Within WC, Ti5CN4 (space group C2/m) (+2.25% shear strain between [001] and [010]) is found to have a density of states within about 0.2 eV of the Fermi level of 0.357 states/eV per atom.